According to r²SCAN, HfIr5Al4 (P4/mmm) has a density of states within about 0.2 eV of the Fermi level of 0.185 states/eV per atom.
According to vdW-DF-C09, BaIrGeO6 (P312) has a density of states within about 0.2 eV of the Fermi level of 0.681 states/eV per atom, a spin polarisation near the Fermi level of 33.26 % and a largest spin moment on one atom of 0.732 μB.